Crystal, Symmetry, Method, Result
CuRb5O2Te, P4/mmm, HSE06 hybrid DFT, computed minimum direct energy gap 2.22 eV; computed E_gap with SO coupling 2.16 eV; computed Eg^dir (with SOC) 2.19 eV
La2MoO10Se2, P-1, r2SCAN meta-GGA, elastic modulus c45 4.6 GPa; elastic modulus c46 1.9 GPa; elastic modulus c56 6.3 GPa
C4H12F3FeN2O4S, P-1, r²SCAN+rVV10, shortest N–H distance 1.03 Å; shortest H–C distance 1.08 Å; shortest O–S distance 1.46 Å; shortest H–F distance 1.86 Å; shortest Fe–F distance 1.89 Å
Ti3Rh2Zn intermetallic, P-3m1, r2SCAN meta-GGA, ε′(633 nm) -3.1; dielectric loss factor ε″ at 633 nm wavelength 18